We ran r²SCAN ΔSCF on r²SCAN+rVV10 geometries on a C atom (in CH3; bonded to 3 H, and to C of the surface) of reacted SiMe3(NMe2) (split into C4H12NSi (on C) and CH3 (on C)) on clean diamond C(100)(2×1), symmetric-dimer reconstruction (adsorbed at an areal density of 0.99/nm²) (remark: not checked against measurements; other products may be lower) and found that its C 1s core-electron binding energy (CEBE) relative to that of C with 3 H and one Si as bonded neighbours in the free Me3SiNMe2 molecule is 0.17 eV, its initial-state term of the carbon 1s core-level shift (CLS), taking carbon bonded to 3 H and Si in an isolated (CH₃)₃SiN(CH₃)₂ molecule as zero is 1.70 eV and its final-state contribution to the C 1s core-level shift relative to C bonded to 3 H and Si in gas-phase SiMe3(NMe2) is -1.53 eV.
We ran r²SCAN ΔSCF on r²SCAN+rVV10 geometries on a C atom (in C2H6Al; bonded to 3 H and Al; one of 2 alike) of reacted AlMe3 (split into C2H6AlCl (with Cl from the slab, on Cl) and CH3 (on Si)) on Cl/Si0.5Ge0.5(100)-(2×1) with two Cl per dimer, one on each atom (adsorbed at an areal density of 0.82/nm²) (remark: not checked against measurements; one random arrangement of the alloy; other products may be lower) and found that its ΔEB(C 1s) relative to gaseous Me3Al (reference C bound to 3 H and Al) is -0.99 eV, its C 1s XPS binding energy shift due to initial-state effects, relative to C attached to 3 H and Al in trimethylaluminum (TMA) vapor is 0.44 eV and its final-state (screening) contribution to the C 1s core-level shift relative to C bonded to 3 H and Al in gaseous AlMe3 is -1.43 eV.
When a C atom (bonded to H, N and C; one of 2 alike) of intact adsorbed pyridine on bare β-Ga2O3(010) (coverage 0.73 per nm²) is calculated with HSE06 ΔSCF on r²SCAN+rVV10 geometries (remark: not checked against measurements; the surface is metastable, as it has a lower form), the shift in C 1s binding energy from C bonded to H, N and C in gaseous pyridine is 0.87 eV.
When a C atom (in C2H6N; bonded to 3 H and N; C-N 1.42 Å) of the adsorbed product of the step Ti(NMe2)4 → Ti(NMe2)3* + NMe2* on clean (10-10) surface of AlN (adsorbed at an areal density of 1.08/nm²) is calculated with HSE06 ΔSCF on r²SCAN+rVV10 geometries (remark: not checked against measurements; the product may have lower forms), the ΔBE(C 1s) referenced to C with 3 H neighbors and one N neighbor in gaseous Ti(NMe2)4, 8-atom average is -0.25 eV.
When a C atom (bonded to 3 H and C; one of 4 alike) of intact adsorbed Zr(NEtMe)4 on bare Si(100) in the p(2×2) buckled-dimer reconstruction (adsorbed at an areal density of 0.42/nm²) is calculated with PBEsol ΔSCF on r²SCAN+rVV10 geometries (remark: not checked against measurements; partly dissociated, with a bond stretched by over 18%), the C 1s CLS referenced to C bonded to 3 H and C in the free Zr(NEtMe)4 molecule is 0.18 eV.
We ran RPBE ΔSCF on r²SCAN+rVV10 geometries on a C atom (in CO; bonded to O, and to 3 Pd of the surface) of the adsorbed product of the step CoCp(CO)2 → Co(C5H5)(CO)* + CO* on adsorbate-free Pd(111) (adsorbed at an areal density of 0.95/nm²) (remark: not checked against measurements; may be in another magnetic state; the product may have lower forms) and found that its C 1s binding energy plus the adsorbate-free surface's work function, minus the 1s binding energy of C bonded to O and Co in gas-phase CoCp(CO)2 is -1.93 eV.
We ran PBEsol ΔSCF on r²SCAN+rVV10 geometries on a C atom (in C6H5CoO; bonded to O and Co, and to 3 Ti of the surface) of the adsorbed product of the step CoCp(CO)2 → Co(C5H5)(CO)* + CO* on adsorbate-free Ti(0001) (adsorbed at an areal density of 0.84/nm²) (remark: not checked against measurements; the product may have lower forms) and found that its C 1s binding energy plus the adsorbate-free surface's work function, minus the 1s binding energy of C bonded to O and Co in gas-phase CoCp(CO)2 is -4.10 eV.
We ran PBEsol ΔSCF on r²SCAN+rVV10 geometries on a C atom (in C9H21O3Ti; bonded to 3 H and C; C-C 1.52 Å; one of 2 alike) of the adsorbed product of the step Ti(OiPr)4 → Ti(OiPr)3* + OiPr* on bare wurtzite ZnO(10-10) (coverage 0.75 per nm²) (remark: not checked against measurements; the product may have lower forms) and found that its core-level C 1s binding-energy shift (relative to C bonded to 3 H and C in gaseous Ti(OiPr)4) is 0.56 eV.
We ran r²SCAN ΔSCF on r²SCAN+rVV10 geometries on a C atom (in C6H14AlO2; bonded to H, O and 2 C; one of 2 alike) of the adsorbed product of the step O-H* + Al(OiPr)3 → O-Al(OiPr)2* + iPrOH on (0001)-oriented α-Al2O3 with its surface hydroxylated to 15.3 bridging OH per nm² (adsorbed at an areal density of 0.73/nm²) (remark: not checked against measurements; the product may have lower forms) and found that its core-level C 1s binding-energy shift (relative to C bonded to H, O and 2 C in gaseous Al(OiPr)3) is -1.74 eV, its initial-state part of the C 1s shift (relative to C bonded to H, O and 2 C in gaseous Al(OiPr)3) is -0.94 eV and its final-state (screening) part of the C 1s shift (relative to C bonded to H, O and 2 C in gaseous Al(OiPr)3) is -0.80 eV.
When a C atom (in C8H21N2Si; bonded to 2 H, N and C; one of 4 alike) of reacted SiH2(NEt2)2 (split into C8H21N2Si (on O) and H (on Mo)) on Mo(110)-(2×1) with 0.5 ML of O in threefold hollow sites (adsorbed at an areal density of 0.55/nm²) is calculated with r²SCAN ΔSCF on r²SCAN+rVV10 geometries (remark: not checked against measurements; other products may be lower), the core-level C 1s binding-energy shift (relative to C bonded to 2 H, N and C in gaseous SiH2(NEt2)2, after adding the adsorbate-free surface's work function) is -0.47 eV, the initial-state part of the C 1s shift (relative to C bonded to 2 H, N and C in gaseous SiH2(NEt2)2, after adding the adsorbate-free surface's work function) is 1.00 eV and the final-state (screening) part of the C 1s shift (relative to C bonded to 2 H, N and C in gaseous SiH2(NEt2)2, after adding the adsorbate-free surface's work function) is -1.47 eV.
When a C atom (in a molecule with no bond to the surface; bonded to 3 H and C; one of 6 alike) of intact adsorbed SiH2(NHtBu)2 on amorphous SiO2 surface at a coverage of 4.1 OH per nm² (adsorbed at an areal density of 0.69/nm²) is calculated with r²SCAN ΔSCF on r²SCAN+rVV10 geometries (remark: not checked against measurements; one small patch, and a learned potential made the glass; the surface is metastable, as it has a lower form), the core-level C 1s binding-energy shift (relative to C bonded to 3 H and C in gaseous SiH2(NHtBu)2) is -0.28 eV and the initial-state part of the C 1s shift (relative to C bonded to 3 H and C in gaseous SiH2(NHtBu)2) is 0.29 eV.
We ran HSE06 ΔSCF on r²SCAN+rVV10 geometries on a C atom (in CHO2; bonded to H and 2 O) of the adsorbed product of the step OH* + HCOOH → O2CH* + H2O on hydroxylated bixbyite In2O3(111) substrate with 3.4 × 10¹⁴ bridging OH groups/cm² (adsorbed at an areal density of 0.56/nm²) (remark: not checked against measurements; the product may have lower forms; less sure, as electrons probably drifted into a level that the hole pulls down) and found that its C 1s core-level shift relative to C bonded to H and 2 O in gas-phase HCOOH is -2.63 eV.
When a C atom (in CF; bonded to F, and to O and Hf of the surface) of reacted CF2 (split into CF (on Hf and O) and F (on Hf)) on clean m-HfO2(-111) (adsorbed at an areal density of 0.76/nm²) is calculated with PBEsol ΔSCF on r²SCAN+rVV10 geometries (remark: not checked against measurements; other products may be lower; less sure, as electrons probably drifted into a level that the hole pulls down), the ΔBE(C 1s) vs. gas-phase CF2 (reference C bonded to 2 F) is -4.58 eV.
We ran RPBE ΔSCF on r²SCAN+rVV10 geometries on a C atom (in CH3; bonded to 3 H, and to 3 Ta of the surface) of the adsorbed product of the step GaMe3 → GaMe2* + Me* on adsorbate-free Ta(110) (adsorbed at an areal density of 0.81/nm²) (remark: not checked against measurements; the product may have lower forms) and found that its ΔBE(C 1s) vs. C bonded to 3 H and Ga in GaMe3(g) (adsorbate-free surface work function added) is -0.63 eV.
When a C atom (bonded to 3 H and C) of intact adsorbed Si(nPr)(OMe)3 on clean (100) surface of TiN (adsorbed at an areal density of 0.56/nm²) is calculated with PBEsol ΔSCF on r²SCAN+rVV10 geometries (remark: not checked against measurements; the hole is probably overscreened in this small cell), the core-level C 1s binding-energy shift (relative to C bonded to 3 H and C in gaseous Si(nPr)(OMe)3, after adding the adsorbate-free surface's work function) is -1.44 eV.
When a C atom (bonded to 3 H and Si; one of 3 alike) of intact adsorbed SiMe3(OH) on pristine CoSi2(111) terminated by a complete Si–Co–Si triple layer (adsorbed at an areal density of 0.91/nm²) is calculated with RPBE ΔSCF on r²SCAN+rVV10 geometries (remark: not checked against measurements; the hole is probably overscreened in this small cell), the core-level C 1s binding-energy shift (relative to C bonded to 3 H and Si in gaseous SiMe3(OH), after adding the adsorbate-free surface's work function) is -0.07 eV.
We ran RPBE ΔSCF on r²SCAN+rVV10 geometries on a C atom (bonded to 2 H, N and C; one of 2 alike) of intact adsorbed SiH3(NEt2) on H/Ru(0001) (1 ML, fcc hollow) (adsorbed at an areal density of 0.99/nm²) (remark: not checked against measurements) and found that its core-level C 1s binding-energy shift (relative to C bonded to 2 H, N and C in gaseous SiH3(NEt2), after adding the adsorbate-free surface's work function) is -0.92 eV.
We ran r²SCAN ΔSCF on HSE06 geometries on a C atom (bonded to 1 C at 1.66 Å and 3 Si at 1.91 to 1.94 Å; bonded to the added C; 6.4 Å into the 4H-SiC from the interface at the Si face (0001) of 4H-SiC) at C on Si's site (charge 0; 5.8 Å into the 4H-SiC from the interface at the Si face (0001) of 4H-SiC) in a stack of SiO2 on 4H-SiC(0001) and (000-1) (remark: atoms' shifts narrowly missed their lab check; one small model of the interface) and found that its C 1s BE shift (reference: mean peak position inside defect-free 4H-SiC) is 0.61 eV.
When a C atom (in C12H29N3Ta; bonded to 2 H, N and C; 4.0 Å above the adsorbate-free surface's top heavy atom) of the adsorbed product of the step O-H* + Ta(NtBu)(NEt2)3 → O-Ta(NtBu)(NEt2)2* + HNEt2 on hydroxyl-covered hexagonal La2O3(0001) bearing 10.0 OH groups per square nanometer (adsorbed at an areal density of 0.83/nm²) is calculated with HSE06 ΔSCF on r²SCAN+rVV10 geometries (remark: not checked against measurements; one of several forms of this termination; the surface is metastable, as it has a lower form; the product may have lower forms; a little less sure, as it converged slowly), the core-level C 1s binding-energy shift (relative to C bonded to 2 H, N and C in gaseous Ta(NtBu)(NEt2)3, a mean over 6 such atoms) is -1.72 eV.
We ran RPBE ΔSCF on r²SCAN+rVV10 geometries on a C atom (bonded to 3 H and Si; one of 3 alike) of intact adsorbed SiMe3(NEt2) on bare W(110) (coverage 0.88 per nm²) (remark: not checked against measurements) and found that its core-level C 1s binding-energy shift (relative to C bonded to 3 H and Si in gaseous SiMe3(NEt2), after adding the adsorbate-free surface's work function) is -0.69 eV.
When a C atom (in C3H7O; bonded to H, O and 2 C) of reacted iPrOH (split into C3H7O (on Si) and H (on N)) on clean β-Si3N4(0001) surface (adsorbed at an areal density of 0.67/nm²) is calculated with PBEsol ΔSCF on r²SCAN+rVV10 geometries (remark: not checked against measurements; the surface is metastable, as it has a lower form; other products may be lower), the ΔEB(C 1s) relative to C(H, O, 2 C) in gaseous iPrOH is -0.71 eV.
We ran RPBE ΔSCF on r²SCAN+rVV10 geometries on a C atom (bonded to O and Co, and to Cu of the surface; one of 4 alike) of intact adsorbed Co2(CO)8 on adsorbate-free Cu(111) (adsorbed at an areal density of 1.14/nm²) (remark: not checked against measurements; at best metastable, as a reacted form is lower) and found that its core-level C 1s binding-energy shift (relative to C bonded to O and Co in gaseous Co2(CO)8, a mean over 6 such atoms, after adding the adsorbate-free surface's work function) is -3.09 eV.
When C on O's site next to Mg on Zr's site in monoclinic ZrO2 [P21/c] (charge -2, on the O site with 3 Zr at 2.05 to 2.16 Å, atom: C with 1 O at 1.54 Å and 3 Zr at 2.17 to 2.34 Å, part of the defect) is calculated with HSE06 ΔSCF on r²SCAN geometries (remark: such values missed their lab check), the C 1s BE shift referenced to the C_i defect with charge +4 is -10.40 eV.
We ran PBEsol ΔSCF on r²SCAN+rVV10 geometries on a C atom (in C4H10AlO; bonded to H, O and 2 C) of the adsorbed product of the step O-H* + AlMe2(OiPr) → O-AlMe(OiPr)* + CH4 on amorphous Ta2O5 with 4.7 OH per nm² (coverage 0.79 per nm²) (remark: not checked against measurements; one small patch, and a learned potential made the glass; the surface is metastable, as it has a lower form; the product may have lower forms) and found that its C 1s core-level shift with respect to C bound to H, O and 2 C in gas-phase dimethylaluminum isopropoxide is -1.12 eV.
We ran PBEsol ΔSCF on r²SCAN+rVV10 geometries on a C atom (bonded to 3 H and Ga, and to Co of the surface) of intact adsorbed GaMe3 on bare Co(0001) (coverage 1.19 per nm²) (remark: not checked against measurements; at best metastable, as a reacted form is lower) and found that its ΔBE(C 1s) vs. C bonded to 3 H and Ga in GaMe3(g) (adsorbate-free surface work function added) is -1.45 eV.
We ran PBEsol ΔSCF on r²SCAN+rVV10 geometries on a C atom (bonded to 3 H and N; one of 6 alike) of intact adsorbed HfCp(NMe2)3 on bare Ge(100) in the p(2×2) buckled-dimer reconstruction (adsorbed at an areal density of 0.78/nm²) (remark: not checked against measurements; partly dissociated, with a bond stretched by over 18%) and found that its binding-energy shift of the C 1s photoelectron line from that of C with 3 H and one N as bonded neighbours in the gaseous HfCp(NMe2)3 precursor is -0.38 eV.
We ran PBEsol ΔSCF on r²SCAN+rVV10 geometries on a C atom (in C9H21O3Ti; bonded to H, O and 2 C; one of 3 alike) of the adsorbed product of the step O-H* + Ti(OiPr)4 → O-Ti(OiPr)3* + iPrOH on (001)-oriented anatase TiO2 after surface hydroxylation (4.7 × 10¹⁴ terminal OH groups/cm²) (adsorbed at an areal density of 0.78/nm²) (remark: not checked against measurements; the real surface's full reconstruction is left out; the product may have lower forms) and found that its core-level C 1s binding-energy shift (relative to C bonded to H, O and 2 C in gaseous Ti(OiPr)4) is -0.48 eV.
When a C atom (bonded to 3 H and N; one of 4 alike) of intact adsorbed Hf(NEtMe)4 on clean (100) surface of MgO (adsorbed at an areal density of 0.71/nm²) is calculated with PBEsol ΔSCF on r²SCAN+rVV10 geometries (remark: not checked against measurements), the C 1s CLS referenced to C bonded to 3 H and N in free Hf(NMeEt)4, average of 4 like atoms is -0.90 eV.
We ran r²SCAN ΔSCF on r²SCAN+rVV10 geometries on a C atom (bonded to H, 2 C and Ru; one of 6 alike) of intact adsorbed Ru(EtCp)2 on bare Cu2O(111) (coverage 0.81 per nm²) (remark: not checked against measurements; another termination may be more stable; the surface is metastable, as it has a lower form) and found that its core-level C 1s binding-energy shift (relative to C bonded to H, 2 C and Ru in gaseous Ru(EtCp)2, a mean over 6 such atoms) is 0.18 eV, its initial-state part of the C 1s shift (relative to C bonded to H, 2 C and Ru in gaseous Ru(EtCp)2, a mean over 6 such atoms) is 1.41 eV and its final-state (screening) part of the C 1s shift (relative to C bonded to H, 2 C and Ru in gaseous Ru(EtCp)2, a mean over 6 such atoms) is -1.23 eV.
When a C atom (bonded to 2 H, N and C) of intact adsorbed (3-dimethylaminopropyl)dimethylindium on amorphous InGaZnO4 surface at a coverage of 6.9 OH per nm² (adsorbed at an areal density of 0.86/nm²) is calculated with r²SCAN ΔSCF on r²SCAN+rVV10 geometries (remark: not checked against measurements; one small patch, and a learned potential made the glass; the surface is metastable, as it has a lower form; partly dissociated, with a bond stretched by over 18%; a bond of the surface opens), the core-level C 1s binding-energy shift (relative to C bonded to 2 H, N and C in gaseous InMe2(dmp)) is -1.05 eV, the initial-state part of the C 1s shift (relative to C bonded to 2 H, N and C in gaseous InMe2(dmp)) is -0.04 eV and the final-state (screening) part of the C 1s shift (relative to C bonded to 2 H, N and C in gaseous InMe2(dmp)) is -1.01 eV.
We ran r²SCAN ΔSCF on Al on the Si site complexed with F on the C site in 4H-SiC (4H polytype, charge 0, on the C site with 4 Si at 1.89 Å and the Si site with 4 C at 1.89 to 1.90 Å, atom: C with 3 Si at 1.85 to 1.86 Å and 1 Al at 1.93 Å, 1.9 Å from the defect) (remark: such values missed their lab check) and found that its ΔEB(C 1s) relative to the same site in the perfect lattice is -0.62 eV, its C 1s XPS chemical shift vs. the mean of all carbon sites in the defect-free crystal is -0.59 eV, its initial-state C 1s binding-energy shift with respect to the corresponding site in the pristine crystal is -0.67 eV and its final-state term of the C 1s CLS (referenced to the equivalent site in the defect-free bulk) is 0.05 eV.